At the r²SCAN level, Tl3MnCl5 (I4/mcm) (remark: doubtful) shows a CBM effective mass of 1.18 m₀.

At the r²SCAN level, Na2TlSbO4 (I-42m) shows a CBM effective mass of 0.89 m₀.

At the SCAN level, Cs2AgBiBr6 double perovskite (+1.2% isotropic strain within the (001) plane) shows a CBM effective mass of 0.29 m₀.

According to r²SCAN, ScGeNO2 (Imma) (in the ScTiNO2 lattice) has a CBM effective mass of 0.93 m₀.